First-principles data

monoclinic HfO2 (space group P21/c), Mg on Hf's site next to Nb on Hf's site, charge 0, spin 1/2, about C1 symmetry, nucleus: O with 3 Hf at 2.05 to 2.19 Å, 2.63 Å from the atom with the most spin / PBEsol on HSE06 geometries (remark: this charge is never the stable one; the sign means little, as η is near 1) / quadrupole coupling eQVzz/h of ¹⁷O: -1.74 MHz